Computed values

Task: estimate the r2SCAN result for Mg2ZnHgSe4 (magnesium zinc mercury selenide) (Cm, #8) (-2% uniaxial deformation along [100]).
Answer: calculated energy band gap 1.57 eV

Task: estimate the PBEsol result for Na2ZnSnSe4 (sodium zinc tin selenide) (I-42m, #121) (pressurized to 1 GPa).
Answer: calculated energy band gap 1.42 eV

Q: What does PBEsol+D3 give for ordered GaTe0.5S0.5 (R3m, #160)?
A: The calculated energy band gap is 0.39 eV.

Task: estimate the HSE06 result for CdLa2MnO6 (R-3).
Answer: calculated energy band gap 3.43 eV